First-principles data

Crystal; System; Functional; Remark; Quadrupole interaction constant C_Q of the ⁷¹Ga nucleus [MHz]; ηQ
a-InGaZnO4 at a low density of 5.24 g/cm³; "Ga atom (bonded to 4 O; 3.70 Å from the defect) at an O vacancy holding one H (charge -1; as H on metal; the missing O was bonded to 1 In and 2 Zn; nearest metals Zn at 1.9 Å, In at 2.4 Å, Zn at 2.8 Å, Ga at 3.2 Å and Ga at 3.4 Å)"; r2SCAN meta-GGA; "such values missed their lab check; a learned potential made the glass; metals trap two of the electrons, and in HSE06 such forms are almost never as stable as charge +1"; 13.4; 0.83